We ran DD-PBE0 on HSE06 geometries on the strontium-niobium pair (Sr_Zr–Nb_Zr) in m-zirconium oxide (charge 0, spin 1/2, about C1 symmetry, nucleus: Zr with 7 O at 2.04 to 2.32 Å, 3.91 Å from the atom with the most spin) (remark: this charge is never the stable one; the isotropic part is numerically unsure by about 3 MHz; the isotropic part lacks core polarization) and found that its ⁹¹Zr Fermi contact term A_iso is -7.23 MHz.

When the tungsten-aluminum pair (W_Hf–Al_Zr) in ordered Hf0.5Zr0.5O2 (Pc, no. 7) (polar orthorhombic phase, Hf and Zr in alternate (001) planes, charge +2, spin 1/2, about C1 symmetry, nucleus: Zr with 7 O at 2.05 to 2.53 Å, 2.53 Å from the atom with the most spin) is calculated with r²SCAN on HSE06 geometries (remark: the isotropic part is numerically unsure by about 3 MHz; the isotropic part lacks core polarization; in a test radical the isotropic part was over 25% off the all-electron value), the ⁹¹Zr Fermi contact term A_iso is 4.22 MHz.